Computed values

Crystal & Symmetry & System & Theory & Nearest-neighbor distance of Pd in bulk, q = 0 [Å] & Löwdin atomic charge on Pd in the bulk (q = 0) [e] & ΔV_rel (bulk, q = 0) [Å3] \\
\hline
Si & Fd-3m & Pd on Si's site at the 90° Shockley partial, Burgers vector 1/6⟨112⟩, line along ⟨110⟩, glide plane (111), core structure: glide set, with the single-period reconstruction, one defect per 15.4 Å of line & r2SCAN & 2.34 & 0.38 & -2.1 \\